Relaxed structures from a DFT study of the aqueous cleavage of the Ge-O bond of Ge(OH)3-OSiH3 (a cluster model of SiGe's oxide) by F⁻; no further explicit waters

They can include metastable forms and fragments. Learned potentials proposed many of the starting structures.

The reactants' complex (1 F, 1 Ge, 6 H, 4 O and 1 Si atoms, charge -1, singlet), relaxed in B3LYP-D4 in a continuum of water:
13
pbc="F F F"
O 0.85 -2.109 -1.193
Ge 0.571 -0.673 -0.185
O 1.233 -0.843 1.449
O 1.235 0.825 -0.861
O -1.199 -0.624 -0.164
Si -2.367 0.542 -0.144
F 2.489 1.372 1.291
H 1.791 -2.34 -1.253
H 1.789 -0.005 1.579
H 1.793 1.212 -0.108
H -2.413 1.256 -1.444
H -2.113 1.526 0.938
H -3.66 -0.139 0.094

The products' complex (1 F, 1 Ge, 6 H, 4 O and 1 Si atoms, charge -1, singlet), relaxed in B3LYP-D4 in a continuum of water:
13
pbc="F F F"
O -2.094 0.127 -0.379
Ge -0.81 1.031 -1.233
O -1.638 1.357 -2.78
O 0.773 0.405 -1.271
O 1.871 -0.194 0.961
Si 1.182 -1.426 1.801
F -0.82 2.625 -0.406
H -1.774 -0.254 0.455
H -1.028 1.703 -3.451
H 1.431 0.061 0.067
H 1.425 -2.749 1.162
H 1.775 -1.439 3.161
H -0.293 -1.246 1.913

An intermediate (1 F, 1 Ge, 6 H, 4 O and 1 Si atoms, charge -1, singlet), relaxed in B3LYP-D4 in a continuum of water:
13
pbc="F F F"
O -0.77 0.756 1.22
Ge -0.783 -0.349 -0.215
O -0.874 0.348 -1.882
O -0.846 -2.142 0.002
O 1.067 -0.399 -0.281
Si 2.238 0.549 0.336
F -2.694 -0.323 -0.15
H -1.683 0.968 1.469
H -1.806 0.466 -2.123
H -1.774 -2.419 0.049
H 3.533 0.154 -0.282
H 2.376 0.399 1.811
H 2.015 1.992 0.046
